Formula & Functional & Shortest distance across the interface [Å] & Interface dipole [eV] \\
\hline
cubic TiIr₃(100)/orthorhombic CuSbS₂(001) interface & r2SCAN+rVV10 & 2.29 & 0.38 \\